| Compound | Symmetry | Theory | Result |
|---|---|---|---|
| Bi₃InAg₄Sr₂ | P-4m2 | r2SCAN+rVV10 | states at Fermi level with spin-orbit coupling 0.24 per eV per atom |
| Ga₄IrRh₃La₂ | P-4m2 | DFT-r2SCAN | states at Fermi level with spin-orbit coupling 0.44 per eV per atom |
| Zn₂AuMg₅ | I4/mcm | DFT-r2SCAN | states at Fermi level with spin-orbit coupling 0.24 per eV per atom |
| Os₂RbO₈ | P-1 | r2SCAN+rVV10 | states at Fermi level with spin-orbit coupling 0.38 per eV per atom; cohesive energy with spin-orbit coupling 4.88 eV/atom |
| Pd₉WMg₂ | P4/mmm | DFT-r2SCAN | states at Fermi level with spin-orbit coupling 0.52 per eV per atom |
| Au₇Sr₂Sb | P-4m2 | DFT-r2SCAN | states at Fermi level with spin-orbit coupling 0.30 per eV per atom |
| SnNi₉V₂ | P4/mmm | DFT-r2SCAN | states at Fermi level with spin-orbit coupling 0.69 per eV per atom |
| CuPtLa | P6₃/mmc | DFT-r2SCAN | states at Fermi level with spin-orbit coupling 0.59 per eV per atom; cohesive energy with spin-orbit coupling 5.09 eV/atom |
| Ga₂Au₄MgY | R-3m | DFT-r2SCAN | states at Fermi level with spin-orbit coupling 0.33 per eV per atom |
| Sc2MgPt9 | P4/mmm | DFT-r2SCAN | states at Fermi level with spin-orbit coupling 0.79 per eV per atom; cohesive energy with spin-orbit coupling 5.59 eV/atom |
| Sn₉Al₄Sr₇ | Fmm2 | DFT-r2SCAN | states at Fermi level with spin-orbit coupling 0.35 per eV per atom |
| W₂CrSe₄S₂ | Pc | r2SCAN+rVV10 | states at Fermi level with spin-orbit coupling 0.25 per eV per atom |
| Ba5Sn3 | I4/mcm | DFT-r2SCAN | states at Fermi level with spin-orbit coupling 0.22 per eV per atom |
| Zn₂FeHf₆ | P-62m | DFT-r2SCAN | states at Fermi level with spin-orbit coupling 1.12 per eV per atom; cohesive energy with spin-orbit coupling 4.96 eV/atom |
| PaInCoS₃ | Cmcm | DFT-r2SCAN | states at Fermi level with spin-orbit coupling 0.23 per eV per atom |
| Ta₄Sc₂C₃P₃ | C2/c | DFT-r2SCAN | states at Fermi level with spin-orbit coupling 0.26 per eV per atom; cohesive energy with spin-orbit coupling 6.90 eV/atom |
| AuPt₄Sr₂Sb₃ | P-4m2 | DFT-r2SCAN | states at Fermi level with spin-orbit coupling 0.39 per eV per atom |
| AgRu₂Hf₃ | P4/mmm | DFT-r2SCAN | states at Fermi level with spin-orbit coupling 0.42 per eV per atom |
| Na4MnSc3Te8 | R-3m | r2SCAN+rVV10 | states at Fermi level with spin-orbit coupling 0.26 per eV per atom |
| SnLa₄PTe₂ | P2/m | r2SCAN+rVV10 | states at Fermi level with spin-orbit coupling 0.33 per eV per atom |
| IrY₃Sr | P2₁/m | DFT-r2SCAN | states at Fermi level with spin-orbit coupling 0.87 per eV per atom |
| In₇AuBa₂ | P4mm | DFT-r2SCAN | states at Fermi level with spin-orbit coupling 0.35 per eV per atom |
| Sr2PtBr | P21/m | r2SCAN+rVV10 | states at Fermi level with spin-orbit coupling 0.39 per eV per atom |
| Pd8Bi2As | P4/mmm | DFT-r2SCAN | states at Fermi level with spin-orbit coupling 0.56 per eV per atom |
| AuYSrSe₃ | C2/m | r2SCAN+rVV10 | states at Fermi level with spin-orbit coupling 0.002 per eV per atom |
| SrPdAuAl2 | P4/nmm | DFT-r2SCAN | states at Fermi level with spin-orbit coupling 0.40 per eV per atom |
| Ti4TaFe | C2/m | DFT-r2SCAN | states at Fermi level with spin-orbit coupling 0.91 per eV per atom; cohesive energy with spin-orbit coupling 5.13 eV/atom |
| AuRhHf | I4mm | DFT-r2SCAN | states at Fermi level with spin-orbit coupling 0.65 per eV per atom |
| IrMnKAs₂ | I-4m2 | DFT-r2SCAN | states at Fermi level with spin-orbit coupling 0.31 per eV per atom |
| Zn₁₄AuAg | Amm2 | DFT-r2SCAN | states at Fermi level with spin-orbit coupling 0.19 per eV per atom |
| WCo2 | P63/mmc | DFT-r2SCAN | states at Fermi level with spin-orbit coupling 0.88 per eV per atom; cohesive energy with spin-orbit coupling 5.53 eV/atom |
| PdZrHfMg | P4mm | DFT-r2SCAN | states at Fermi level with spin-orbit coupling 0.51 per eV per atom |